{"formula": "Cu3Au4Ga", "sg": "No. 51", "xc": "r2SCAN", "n(Ga 4p) per atom summed over filled states": 2.7, "centre of gravity of the occupied Ga 4p states with respect to the Fermi energy [eV]": -4.46}